First-principles data

With r²SCAN molecular dynamics, we obtain for the recoil ejection of H from the surface of (111) face of silicon with every top atom singly terminated by hydrogen and a subsequent HCl loading of 5.2 nm⁻² (kick along the outward normal to the H atom, which has 1 H-Si bond to the surface and lies 2.27 Å below the highest atom, 1.15 nm² cell at 0 K, one trajectory after a recoil of 4.203 eV) a normal kinetic energy of the H atom at 39.58 fs of 0.15 eV and a normal kinetic energy of the H atom at 48.86 fs of 0.17 eV.